phonons alone in r²SCAN, at 300 K predicts that Ba5YO6 (C2/m) has an electron λ_mfp (300 K, r2SCAN, any SOC correction applied) of 7.5 nm and an intrinsic (phonon-limited) resistivity ρ at 300 K of 57.92 uOhm cm.

the Boltzmann equation for a metal (on r²SCAN's electron-phonon coupling, with PBEsol's spin-orbit correction) gives Os₅Zr₄Sc (C2/m) an electron λ_mfp (300 K, r2SCAN, any SOC correction applied) of 59.4 nm, an intrinsic (phonon-limited) resistivity ρe-ph at T = 300 K (r²SCAN plus SOC correction, if any) of 3.41 uOhm cm, a line resistivity at 8 nm linewidth and 300 K (square cross-section, r2SCAN with any spin-orbit coupling correction) of 25.5 uOhm cm, a Drude relaxation time at 300 K of 63.1 fs, a ratio of worst-direction to best-direction resistivity in r2SCAN, after any SOC correction of 1.07 and a minimum over directions of the phonon-limited resistivity ρ at 300 K (r2SCAN, with SOC correction if any) of 3.27 uOhm cm.

phonons alone in r²SCAN, at 300 K gives NiCoSi₄ (P4/mmm) an electron λ_mfp (300 K, r2SCAN, any SOC correction applied) of 23.7 nm and an intrinsic (phonon-limited) resistivity ρe-ph at T = 300 K (r²SCAN plus SOC correction, if any) of 6.35 uOhm cm.

the Boltzmann equation for a metal (on r²SCAN's electron-phonon coupling, with PBEsol's spin-orbit correction) gives WP (I4₁md) an electron λ_mfp (300 K, r2SCAN, any SOC correction applied) of 4.6 nm, an intrinsic (phonon-limited) resistivity ρe-ph at T = 300 K (r²SCAN plus SOC correction, if any) of 32.21 uOhm cm, a square-wire resistivity ρ (w = 8 nm, T = 300 K) of 34.6 uOhm cm, a Drude relaxation time at 300 K (r2SCAN, with any spin-orbit correction) of 8.4 fs, a ratio of worst-direction to best-direction resistivity in r2SCAN, after any SOC correction of 3.64 and a minimum over directions of the phonon-limited resistivity ρ at 300 K (r2SCAN, with SOC correction if any) of 24.42 uOhm cm.

the Boltzmann equation for a metal (on r²SCAN's electron-phonon coupling, with PBEsol's spin-orbit correction) predicts that TcReB₄ (Pmma) has an electron λ_mfp (300 K, r2SCAN, any SOC correction applied) of 17.2 nm, an intrinsic (phonon-limited) resistivity ρe-ph at T = 300 K (r²SCAN plus SOC correction, if any) of 6.83 uOhm cm, a line resistivity at 8 nm linewidth and 300 K (square cross-section, r2SCAN with any spin-orbit coupling correction) of 6.4 uOhm cm, a Drude relaxation time at 300 K (r2SCAN, with any spin-orbit correction) of 22.8 fs, a ratio of worst-direction to best-direction resistivity in r2SCAN, after any SOC correction of 5.30 and a minimum over directions of the phonon-limited resistivity ρ at 300 K (r2SCAN, with SOC correction if any) of 3.22 uOhm cm.

phonons alone in r²SCAN, at 300 K gives In₃Se₂ (R3̄m) an electron λ_mfp (300 K, r2SCAN, any SOC correction applied) of 7.3 nm and an intrinsic (phonon-limited) resistivity ρe-ph at T = 300 K (r²SCAN plus SOC correction, if any) of 42.52 uOhm cm.

phonons alone in r²SCAN, at 300 K gives Na4Pd2O (Pmma) an electron λ_mfp (300 K, r2SCAN, any SOC correction applied) of 19.4 nm and an intrinsic (phonon-limited) resistivity ρe-ph at T = 300 K (r²SCAN plus SOC correction, if any) of 13.92 uOhm cm.

phonons alone in r²SCAN, at 300 K gives Be₂NiCo (P4/mmm) an electron λ_mfp (300 K, r2SCAN, any SOC correction applied) of 15.7 nm and an intrinsic (phonon-limited) resistivity ρ at 300 K of 6.51 uOhm cm.

phonons alone in r²SCAN, at 300 K gives Zr₃O (R3̄c) an electron λ_mfp (300 K, r2SCAN, any SOC correction applied) of 6.2 nm and an intrinsic (phonon-limited) resistivity ρe-ph at T = 300 K (r²SCAN plus SOC correction, if any) of 57.49 uOhm cm.

the Boltzmann equation for a metal (on r²SCAN's electron-phonon coupling, with PBEsol's spin-orbit correction) predicts that HfSc₄N₅ (Immm) has an electron λ_mfp (300 K, r2SCAN, any SOC correction applied) of 16.4 nm, an intrinsic (phonon-limited) resistivity ρe-ph at T = 300 K (r²SCAN plus SOC correction, if any) of 12.86 uOhm cm, a line resistivity at 8 nm linewidth and 300 K (square cross-section, r2SCAN with any spin-orbit coupling correction) of 27.4 uOhm cm, a Drude relaxation time at 300 K (r2SCAN, with any spin-orbit correction) of 19.0 fs, a ratio of the resistivity along the least conductive direction to that along the most conductive of 1.28 and an electrical resistivity due to phonon scattering at 300 K along the least resistive direction of 11.75 uOhm cm.

phonons alone in r²SCAN, at 300 K predicts that Sc₄As₃Se (Cmmm) has an electron λ_mfp (300 K, r2SCAN, any SOC correction applied) of 14.3 nm and an intrinsic (phonon-limited) resistivity ρe-ph at T = 300 K (r²SCAN plus SOC correction, if any) of 16.50 uOhm cm.

phonons alone in r²SCAN, at 300 K gives Sc₂YO₄ (Cmcm) an electron λ_mfp (300 K, r2SCAN, any SOC correction applied) of 5.7 nm and an intrinsic (phonon-limited) resistivity ρe-ph at T = 300 K (r²SCAN plus SOC correction, if any) of 56.85 uOhm cm.

phonons alone in r²SCAN, at 300 K gives In₆Mg₅ (C2/m) an electron λ_mfp (300 K, r2SCAN, any SOC correction applied) of 12.8 nm and an intrinsic (phonon-limited) resistivity ρe-ph at T = 300 K (r²SCAN plus SOC correction, if any) of 8.46 uOhm cm.

phonons alone in r²SCAN, at 300 K predicts that PdRhMg₄ (F4̄3m) has an electron λ_mfp (300 K, r2SCAN, any SOC correction applied) of 20.8 nm and an intrinsic (phonon-limited) resistivity ρe-ph at T = 300 K (r²SCAN plus SOC correction, if any) of 15.83 uOhm cm.

the Boltzmann equation for a metal (on r²SCAN's electron-phonon coupling, with PBEsol's spin-orbit correction) gives SnTi₃O (Cmcm) an electron λ_mfp (300 K, r2SCAN, any SOC correction applied) of 2.1 nm, an intrinsic (phonon-limited) resistivity ρ at 300 K of 83.85 uOhm cm, a line resistivity at 8 nm linewidth and 300 K (square cross-section, r2SCAN with any spin-orbit coupling correction) of 70.0 uOhm cm, a Drude relaxation time at 300 K (r2SCAN, with any spin-orbit correction) of 5.6 fs, a ratio of worst-direction to best-direction resistivity in r2SCAN, after any SOC correction of 2.11 and a minimum over directions of the phonon-limited resistivity ρ at 300 K (r2SCAN, with SOC correction if any) of 60.71 uOhm cm.

phonons alone in r²SCAN, at 300 K predicts that Ti8ON4 (P-4m2) has an electron λ_mfp (300 K, r2SCAN, any SOC correction applied) of 2.5 nm and an intrinsic (phonon-limited) resistivity ρ at 300 K of 85.75 uOhm cm.

phonons alone in r²SCAN, at 300 K gives L12 Ni₃Ge an electron λ_mfp (300 K, r2SCAN, any SOC correction applied) of 10.3 nm and an intrinsic (phonon-limited) resistivity ρ at 300 K of 37.79 uOhm cm.

phonons alone in r²SCAN, at 300 K gives ZrSc₃N₄ (R3̄m) an electron λ_mfp (300 K, r2SCAN, any SOC correction applied) of 11.1 nm and an intrinsic (phonon-limited) resistivity ρe-ph at T = 300 K (r²SCAN plus SOC correction, if any) of 21.45 uOhm cm.

phonons alone in r²SCAN, at 300 K gives Al₂MgSc (P3m1) an electron λ_mfp (300 K, r2SCAN, any SOC correction applied) of 5.3 nm and an intrinsic (phonon-limited) resistivity ρe-ph at T = 300 K (r²SCAN plus SOC correction, if any) of 38.33 uOhm cm.

phonons alone in r²SCAN, at 300 K gives MgSc₂B₆ (R3̄m) an electron λ_mfp (300 K, r2SCAN, any SOC correction applied) of 9.4 nm and an intrinsic (phonon-limited) resistivity ρ at 300 K of 20.69 uOhm cm.

phonons alone in r²SCAN, at 300 K gives Ti₄ON₃ (Pm3̄m) an electron λ_mfp (300 K, r2SCAN, any SOC correction applied) of 2.3 nm and an intrinsic (phonon-limited) resistivity ρe-ph at T = 300 K (r²SCAN plus SOC correction, if any) of 27.25 uOhm cm.

the Boltzmann equation for a metal (on r²SCAN's electron-phonon coupling, with PBEsol's spin-orbit correction) gives TaMo (Imma) an electron λ_mfp (300 K, r2SCAN, any SOC correction applied) of 12.7 nm, an intrinsic (phonon-limited) resistivity ρ at 300 K of 7.21 uOhm cm, a line resistivity at 8 nm linewidth and 300 K (square cross-section, r2SCAN with any spin-orbit coupling correction) of 14.1 uOhm cm, a Drude relaxation time at 300 K (r2SCAN, with any spin-orbit correction) of 16.0 fs, a ratio of worst-direction to best-direction resistivity in r2SCAN, after any SOC correction of 1.58 and a minimum over directions of the phonon-limited resistivity ρ at 300 K (r2SCAN, with SOC correction if any) of 5.91 uOhm cm.